DFT results

formula; system; theory; remark; reaction zero-point energy change ΔE_ZPE [kJ mol⁻¹]
the gas-phase reaction Ru(chd)(CO)2 + cyclo[NHSiH2NHSiH2] → RuH(cyclo[NSiH2NHSiH2])(chd)(CO)2; "second reactant: a molecular model of a silazane ring of two Si; surface modeled: silicon nitride; chd: 1,3-cyclohexadiene"; ωB97X-D3(BJ); "the pair has a much lower bound form, so the molecule may stay on the site instead; a structure keeps a stray imaginary mode"; -2.0